## amorphous InGaZnO4 cooled from the melt at 270 K/ps, Ga atom (bonded to 4 O; 3.16 Å from the defect) at an O vacancy holding two H (charge +2; as one H on metal and a hydroxyl; the missing O was bonded to 2 In, 1 Ga and 1 Zn; nearest metals Ga at 1.7 Å, Zn at 2.2 Å, In at 2.3 Å, In at 2.3 Å and In at 3.7 Å)
DFT (r2SCAN) results
remark: such values missed their lab check; a learned potential made the glass
quadrupole interaction constant C_Q of the ⁷¹Ga nucleus: -7.4 MHz
asymmetry parameter of the nuclear quadrupole interaction: 0.50